compound & case & functional & remark & result \\
\hline
fluorinated wurtzite ZnO(10-10), with 11.9 F per nm² & etch step *ZnF + *O + HF(g) + HF(g) → *ZnF-F + *O-H + HF(g), where F is shared with Zn and Zn (HF splitting its H-F bond over ZnF and O, with a second HF as the proton's relay), at a site with one Zn that starts bonded to O at 1.88, O at 1.93, O at 1.99 and F at 2.05 Å, 1.34 nm² cell & r²SCAN+rVV10 & the surface is metastable, as it has a lower form & zero-point correction to the co-adsorption energy of both molecules before reaction 0.16 eV; zero-point correction to the reaction energy (from the separated reactants to the separated products) 0.10 eV \\
amorphous Si2N2O with 1.7 NH2, 3.4 OH and 3.4 NH per nm² & etch step (*NH)2(*O)Si(OH) + HF(g) + NH3(g) → (*NH)2(*O)SiF + H2O(g) + NH3(g) (HF replacing OH, with NH3 as the proton's relay), at the Si that starts bonded to O at 1.62, O at 1.66, N at 1.70 and N at 1.73 Å, whose 1.62 Å bond breaks, 1.18 nm² cell & r²SCAN+rVV10 & a proton is already shared or passed in the adsorbed state; one patch of a glass that a learned potential made; one site of one small amorphous model; the surface is metastable, as it has a lower form & zero-point correction to the co-adsorption energy of both molecules before reaction 0.22 eV \\
H-terminated Si(110) (one H per surface Si atom) & etch step (*Si)(*SiH)2SiF + HF(g) + NH3(g) → (*SiH)2SiF2 + *SiH + NH3(g) (HF breaking the Si-Si back bond, with NH3 as the proton's relay), 1.25 nm² supercell & r²SCAN+rVV10 & - & zero-point correction to the co-adsorption energy of both molecules before reaction 0.15 eV; zero-point correction to the reaction energy (from the separated reactants to the separated products) 0.02 eV \\
β-Si3N4(0001) with 6.0 OH and 6.0 NH per nm² & etch step (*N)2Si(OH)2 + H2O(g) + H2O(g) → (*N)Si(OH)3 + *NH + H2O(g) (H2O breaking the Si-N back bond, with a second H2O as the proton's relay; once the site has reacted with 1 H2O; the site also has a dative bond to *NH2), 1.50 nm² cell & r²SCAN+rVV10 & the surface is metastable, as it has a lower form & zero-point correction to the co-adsorption energy of both molecules before reaction 0.22 eV \\